{"compound": "amorphous multicomponent oxide with In, Ga and Zn cations in a mole ratio of 3:1:1", "system": "O atom (bonded to 2 In, 1 Ga and 1 Zn; 3.85 Å from the defect) at interstitial H (charge +1; as a hydroxyl; nearest metals Zn at 2.3 Å, In at 2.6 Å, In at 2.6 Å, In at 2.6 Å and In at 3.0 Å)", "method": "LAK on r²SCAN geometries", "remark": "such values missed their lab check; a learned potential made the glass; the structure isn't a minimum in HSE06; includes a lasting rearrangement of the glass", "¹⁷O quadrupole coupling constant (C_Q) [MHz]": 3.73}
{"compound": "gaseous Nb(O)Me", "system": "name: methyloxoniobium", "method": "binary-encounter-Bethe (BEB) theory on G0W0 levels//ωB97X-D3(BJ)", "remark": "not checked against measurements", "8 eV total electron ionisation (EI) cross-section [Å²]": 0.124, "10 eV total electron ionisation (EI) cross-section [Å²]": 0.662, "12 eV total electron ionisation (EI) cross-section [Å²]": 1.39, "15 eV total electron ionisation (EI) cross-section [Å²]": 2.98, "20 eV total electron ionisation (EI) cross-section [Å²]": 5.45, "30 eV total electron ionisation (EI) cross-section [Å²]": 8.45}
{"compound": "amorphous In-Ga oxide (In:Ga = 1:5)", "system": "O atom (bonded to 2 Ga; to 1 In and 2 Ga without the defect; 3.63 Å from the defect) at interstitial H (charge -1; as a hydroxyl; nearest metals Ga at 2.5 Å, Ga at 2.6 Å, Ga at 2.8 Å, Ga at 3.0 Å and Ga at 3.2 Å)", "method": "LAK on r²SCAN geometries", "remark": "such values missed their lab check; a learned potential made the glass; metals trap two of the electrons, and in HSE06 such forms are almost never as stable as charge +1; includes a lasting rearrangement of the glass; the sign means little, as η is near 1", "¹⁷O quadrupole coupling constant (C_Q) [MHz]": -4.01}
{"compound": "S at the (21-31) twin boundary in hcp Ru", "system": "interstitial, 3.21 solute atoms per nm²", "method": "r²SCAN", "shortest S–Ru interatomic distance [Å]": 2.21, "Bader charge qB of the S impurity [e]": -0.59, "normal expansion relative to the clean grain boundary [Å]": 0.31}
{"compound": "hydroxylated MgO(111) surface (13.1 bridging OH/nm²)", "system": "band of the C-H stretch of CH3 bonded to N (the 3rd highest in wavenumber of 3 such; 6 modes per cell) at the reacting site after the step O-H* + Hf(NMe2)4 → O-Hf(NMe2)3* + HNMe2, simulation cell of 0.9 nm²", "method": "r²SCAN+rVV10", "remark": "such values missed their lab check in r2SCAN+rVV10; the product may have lower forms", "ν̃_harm of the band's lowest-wavenumber component [1/cm]": 2853, "highest harmonic frequency in the band [1/cm]": 2875, "harmonic IR band position for out-of-plane polarization [1/cm]": 2867, "harmonic vibrational frequency (E ∥ surface) [1/cm]": 2862}
{"compound": "GaN", "system": "Zn_{i}, charge state +2", "method": "HSE06 (partly with r²SCAN force constants) + T-matrix", "remark": "not checked against measurements; the defect's scattering is probably a little low; a charged defect's resonance can depend on the cell's size", "lowest phonon scattering resonance frequency (sharp or broad) from phase-shift analysis [THz]": 3.2}
{"compound": "In-site-doped In2O3 (Ia-3) with [Pb]/([Pb] + [In]) = 1.56% (4.8×10²⁰ cm⁻³)", "system": "periodic neutral impurity centers of point group 2, first coordination shell of 6 O, pristine r2SCAN lattice vectors, non-SOC calculation", "method": "LAK on r²SCAN geometries", "remark": "not checked against measurements; another form is close in energy, and other methods may prefer it", "shift of the lowest split CBM level upon doping [eV]": -0.156, "Bloch spectral weight of the lowest-lying level of the split CB edge [%]": 91, "ΔE of the second-lowest split CBM level (doped minus undoped) [eV]": 1.142, "unfolded spectral weight of the second-lowest component of the split conduction band minimum [%]": 8}
{"compound": "the reaction MoH2Cp2* → MoHCp2* + H* on Mo(110) precovered with 4.6 H per nm²", "system": "1.75 nm² cell", "method": "r²SCAN+rVV10//rev-vdW-DF2", "remark": "the same calculation in rev-vdW-DF2 missed its lab check on clean surfaces' barriers; an adsorbate's ring lies on the surface, and has nearly left its metal", "forward activation barrier from the adsorbed reactant [eV]": 0.14}